Computed values

According to r2SCAN's bands fitted to HSE06's (with spin-orbit coupling), AlZn2NaTe4 (space group I-42m) (temperature: 900, bands: hse06, doping: 19) has an E_g used (HSE06+SOC, < 0 for band overlap) of 1.91 eV. At the r2SCAN level, Sc2Zn4AgNaO8 (space group R-3m) shows a G of 47 GPa and a tensile modulus of 126 GPa. According to r2SCAN, Y5Si3O12N (space group P21/m) has a total magnetic moment per atom of 0.00 μB per atom. At the Boltzmann equation in PET-MAD, on a structure that the potential relaxed and DFT didn't level, RhSc3O6 (space group R-3) (temperature: 300) shows a mean lattice thermal conductivity κ_L at 300 K (BTE, machine learning potential) of 16.24 W/m·K, a largest eigenvalue of the κ_l tensor at 300 K (MLIP + BTE) of 16.58 W/m·K, a lowest directional lattice thermal conductivity at 300 K from the Boltzmann transport equation with a machine-learning interatomic potential of 15.55 W/m·K, a lattice thermal conductivity anisotropy ratio κ_max/κ_min at 300 K (BTE, machine-learned potential) of 1.07, an average lattice thermal conductivity without isotope scattering at 300 K from the Boltzmann transport equation with a machine-learned interatomic potential of 16.24 W/m·K and an average fractional linewidth Γ/ω at T = 300 K from the phonon BTE with an ML potential of 1.00 %. According to r2SCAN+rVV10, Ga2Er7Si6 (space group Immm) has a charge-current spin polarization P_j (majority spin positive) of 0.00 %, a root mean square Fermi velocity of 4.07 10⁵ m/s, a min. plasma freq. over all directions of 1.70 eV, a product of bulk resistivity and electron mean free path of 21.0 10⁻¹⁶ Ω m², a ρλ along the best axis of 9.4 10⁻¹⁶ Ω m² and a ρλ along the worst axis of 68.9 10⁻¹⁶ Ω m². According to HSE06, Li2LuYFe2H12 (space group F-43m) has a computed bandgap energy of 3.99 eV. According to r2SCAN+rVV10, Mg2Sr2As3 (space group C2/m) has a density of 4.14 g cm⁻³, a formation energy ΔE_cp relative to the most competing phases of 26 meV per atom and a cohesive energy of 3.56 eV per atom. At the r2SCAN level, the (10-17) surface of Sr2Ir3Sb (space group R-3m) shows a surface energy per unit area of 0.79 J/m2.